Computed values

Compound; Symmetry; Functional; Magnetic moment per atom [Bohr magnetons per atom]
NiSi3As; P3m1; r²SCAN; 0.0
monoclinic Ga₃Cu₄TlCl₁₆; Cc; r²SCAN; 0.0
tetragonal RhThP; I4₁md; r²SCAN; 0.0
hexagonal SnPtY; P6̄2m; r²SCAN; 0.0
B2 potassium chloride; Pm3̄m; r²SCAN+rVV10; 0.0
tetragonal TlBiP₂O₈; I4̄m2; r²SCAN; 0.0
hexagonal IrMg₃; P6₃cm; r²SCAN; 0.0
tetragonal TaCuPbS₄; I4̄; r²SCAN+rVV10; 0.0
orthorhombic Ta₃BSe; Cmcm; r²SCAN+rVV10; 0.0
Ba2IrPt2; Cmce; PBEsol; 0.0
hexagonal PaCsO₃; P6₃/mmc; r²SCAN+rVV10; 0.0
NaBiTeO6; P312; r²SCAN+rVV10; 0.0